First-principles data

1. ordered HfCuGe0.5Si0.5As (space group P-4m2, tetragonal): r²SCAN calculated band gap 0.00 eV
2. ScMnNi (space group Imma, orthorhombic): r²SCAN site moments (Sc) -0.46 μB, site moments (Mn) 3.29 μB, site moments (Ni) 0.53 μB
3. Ti7VN8 (space group Fm-3m, cubic): r²SCAN log moment slope with log volume 1.82, hydrostatic bulk modulus 288 GPa
4. C40H28MnN2O6 (space group P-1): r²SCAN+rVV10 electron density of states mass 1.8 m_e, effective density of conduction states at 300 K 6.2e+19 per cm³, distance to the next conduction band of its spin 0.26 eV, distance to the conduction bottom of the other spin 0.04 eV, hole density of states mass 12 m_e, effective density of valence states at 300 K 1.1e+21 per cm³
5. LaRhPdIn2 (space group P4/nmm): r²SCAN interband ε2 (3 eV) 8.8, interband ε2 (5 eV) 5.3
6. Yb4Mg3H14 (space group P-62m): r²SCAN volume 10.3 Å³/atom
7. BaU2S5 (space group P21/c, monoclinic): r²SCAN net moment 0.50 μB/atom
8. KCuSbI6 (space group C2, monoclinic): r²SCAN+U+rVV10 nearest neighbours (Cu–I) 2.58 Å, nearest neighbours (Sb–I) 2.85 Å, nearest neighbours (K–I) 3.70 Å
9. K4SnO4 (space group P-1): HSE calculated least direct gap 4.07 eV, calculated band gap with spin-orbit coupling 4.01 eV, calculated least direct gap with spin-orbit coupling 4.07 eV
10. Zr6AuGa (space group Pm-3, cubic), Au-197 Mossbauer data: r²SCAN quadrupole splitting (Au) 0.00 mm/s
11. RbCaCuF6 (space group Imma, orthorhombic): r²SCAN volume 15.2 Å³/atom
12. Cs3La2ErTe6 (space group C2/m, monoclinic): r²SCAN+rVV10 shifted to the HSE06 gap refractive index at 589 nm (perpendicular to the ab plane) 2.56, refractive index at 589 nm (along b) 2.76, refractive index at 589 nm (along a) 2.77
13. titanium borate (space group C2/c, monoclinic): r²SCAN+U energy of formation -2.96 eV/atom
14. PrPt5 (space group P6/mmm, hexagonal): r²SCAN (remark: 4f levels left out) calculated band gap with spin-orbit coupling 0.00 eV
15. NiPdBi2 (space group P-3m1, trigonal): r²SCAN shear modulus 31.4 GPa, Young's modulus 85.2 GPa, Poisson ratio 0.36, density 11.6 g/cm³, hydrostatic bulk modulus 100 GPa, universal anisotropy index 0.71
16. CsSrInBr6 (space group P312): r²SCAN+rVV10 field gradient Vzz (Br) 23.9 ×10²¹ V/m², field gradient's asymmetry (Br) 0.32, quadrupole coupling size (Br) 178 MHz, highest NQR line (Br) 90.8 MHz
17. PbVF6 (space group P-1, triclinic): r²SCAN+U electron mass (at 17° from [011]) 8.4 m_e, electron mass (at 25° from [110]) 11 m_e, electron mass (at 21° from the normal to the bc plane) 21 m_e
18. Ca4ScGa5 (space group P4/mmm, tetragonal): r²SCAN mean Bader basin volume (Ca) 14.7 Å³, mean Bader basin volume (Sc) 12.7 Å³, mean Bader basin volume (Ga) 31.7 Å³
19. δ-U2Ti: r²SCAN states at the Fermi level per eV per atom of its element (U 6d) 0.20, states at the Fermi level per eV per atom of its element (U 5f) 1.49, states at the Fermi level per eV per atom of its element (Ti 3d) 0.59
20. BaSrGa (space group C2/m, monoclinic): r²SCAN plasma frequency 2.96 eV, rms Fermi velocity 4.41 ×10⁵ m/s, resistivity times mean free path 26.3 ×10⁻¹⁶ Ω m², lowest plasma frequency 2.37 eV, highest plasma frequency 3.41 eV, resistivity times mean free path along best axis 20.7 ×10⁻¹⁶ Ω m²
21. HgMn3Cl8 (space group R-3m, rhombohedral): r²SCAN+U+rVV10 net moment 0.00 μB/atom
22. Y2Rh2In3 (space group C2/m, monoclinic): r²SCAN elastic constant (C11) 130 GPa, elastic constant (C12) 76.7 GPa, elastic constant (C13) 69.5 GPa, elastic constant (C22) 149 GPa, elastic constant (C23) 86.2 GPa, elastic constant (C33) 144 GPa
23. titanium monoxide (space group P1, triclinic): HSE calculated band gap 0.64 eV
24. TiCoRuGa (space group F-43m, cubic): r²SCAN shear modulus 119 GPa, Young's modulus 303 GPa, Poisson ratio 0.27, density 8.88 g/cm³, hydrostatic bulk modulus 222 GPa, universal anisotropy index 0.01